DFT results

compound, system, method, remark, electric quadrupole coupling constant C_Q of the O-17 nucleus [MHz]
amorphous indium gallium zinc oxide with an atomic ratio of In:Ga:Zn = 1:4:1, "O atom (bonded to 1 In and 2 Ga at 1.89 to 2.10 Å), sample 4, generated by quenching, no defect introduced", HSE06 on r2SCAN geometries, such values missed their lab check; a learned potential made the glass, 4.49